First-principles data

Q: What does r²SCAN give for an O atom (bonded to 1 In, 1 Ga and 1 Zn at 1.84 to 2.10 Å) in amorphous InGaZnO4 of low density (5.53 g/cm³) (defect-free, quenched sample 3) (remark: such values missed their lab check; a learned potential made the glass)?
A: The NQCC C_Q for ¹⁷O is 5.58 MHz and the η<sub>Q</sub> is 0.48.